DFT results

Within r2SCAN, an O vacancy in the interfacial region of orthorhombic Hf0.5Zr0.5O2(100) on amorphous SiO2 (0.7 Å into the orthorhombic Hf0.5Zr0.5O2 from interface 1, total charge +1, reaction: H in the O vacancy → the vacancy + H on a nearby anion) (remark: one path at one site in one model; not checked against measurements) is found to have an Ea (forward) of 3.06 eV, a reverse activation energy of 0.41 eV and an EFS − EIS of 2.65 eV.

A surface Mo atom (bonded to H and 10 Mo; level with the adsorbate-free surface's top heavy atom; one of 3 alike) beside reacted HCl (split into Cl (on Mo) and H (on Mo)) on pristine molybdenum (110) substrate (surface coverage 0.89 nm⁻²) was studied in RPBE ΔSCF on r2SCAN+rVV10 geometries (remark: other products may be lower), where its binding energy Eb of the molybdenum 3d5/2 level with respect to the Fermi energy after calibration to one experimental line equals 227.72 eV and its Mo 3d5/2 CLS relative to the substrate component equals -0.17 eV.